Simulation summary

PBE predicts that the HfZrNbN3 (010) surface (#44) (t_film = 6.8 Å) has a work function of 2.40 eV.

r2SCAN gives a 2D sheet of Hf2ZrSe3Te3 a work function of 4.97 eV.

vdW-DF-cx predicts that a 2D sheet of SnSTe (#156) (3-layer-thick film) (remark: doubtful) has a work function of 4.91 eV.

PBEsol gives a (11-20) film of Sb (about 11 Å thick) a work function of 4.42 eV.

PBEsol predicts that the ZrNbCN (11-20) surface (#156) (t_film = 4.7 Å) has a work function of 3.64 eV.

PBE predicts that the (001) surface of C49 TiSi2 (Cmcm) (8.9 Å film) has a work function of 4.50 eV. As measured, TiSi2 (Fddd) has a work function of 3.95 eV.

PBE gives the (110) surface of rock-salt SnSe (Fm-3m) (14.7 Å film) a work function of 4.07 eV. When SnSe (Pnma) is measured, the work function is 3.9 eV.

PBEsol predicts that a (001) film of TiSi (about 10 Å thick, with C for the outermost Si) has a work function of 3.23 eV.

PBEsol predicts that the orthorhombic PtSi (010) surface (t_film = 3.6 Å) has a work function of 5.02 eV. Measurements on PtSi (Pnma) find a work function of 4.97 eV.

optB86b-vdW gives the V3B2 (100) surface (#127) (t_film = 11.5 Å) a work function of 4.31 eV.

PBE gives the PdNiGe2 (100) surface (#31) (t_film = 3.6 Å) a work function of 4.80 eV.

revPBE gives the TiRhCoAl (110) surface (#99) (t_film = 4.2 Å) a work function of 4.15 eV.

r2SCAN gives the ordered Ta0.5Nb0.5Ru (110) surface (#123) (t_film = 8.7 Å) a work function of 4.72 eV.

PBE gives the (100) surface of FeB-type HfSi (Pnma) (10.3 Å film) a work function of 2.80 eV.

HSE06 predicts that a film with its surfaces parallel to the (001) planes of YS (thickness of about 11 Å, with substitution of the outermost Y by La) (remark: doubtful: this k-mesh is coarse for a metal) has a work function of 1.78 eV.

r2SCAN predicts that the (100) surface of HfZrTi2N2 (Cmmm) (7.0 Å film) has a work function of 3.61 eV.

LDA predicts that the MnVO4 (100) surface (#65) (t_film = 12.6 Å) has a work function of 6.60 eV.

r2SCAN predicts that a film with its surfaces parallel to the (101) planes of NiFe (thickness ≈ 10 Å, indexed as {111} in the underlying cubic cell) has a work function of 4.93 eV.

PBEsol predicts that the (110) surface of CdSe (Fm-3m) (16.0 Å film) has a work function of 5.03 eV.

LDA gives the PdNiSi2 (010) surface (#11) (t_film = 6.7 Å) a work function of 4.92 eV.

r2SCAN predicts that the RuCoSi2 (001) surface (#4) (t_film = 4.6 Å) has a work function of 4.54 eV.

PBEsol predicts that the bcc W (110) surface (t_film = 8.9 Å) has a work function of 4.90 eV. In the lab, it shows a work function of 5.24 eV (single crystal, (110) face, 300 K, photoemission).

PBE gives the BaSn (001) surface (#63) (t_film = 7.1 Å) a work function of 2.78 eV.

LDA predicts that the RhCuAl4 (100) surface (#97) (t_film = 5.9 Å) has a work function of 4.48 eV.